Rh3Ge5 (P21/c) by HSE => theoretical E_gap 0.19 eV
Mg2ZnO3 (Immm) by HSE => theoretical E_gap 4.78 eV
Ag2BeSnTe4 (I-4) by HSE => theoretical E_gap 1.18 eV
Y2BiSe (R-3m) by r2SCAN+rVV10 => theoretical E_gap 0.00 eV
SnSiC2 (Pna21) by HSE => theoretical E_gap 3.26 eV
LiCrBr4 (P2/m) by HSE => theoretical E_gap 2.34 eV
Hf8GeSi7 (P-1) by r²SCAN => theoretical E_gap 0.00 eV
lithium lanthanum tungstate (P-1) by r2SCANh => theoretical E_gap 4.88 eV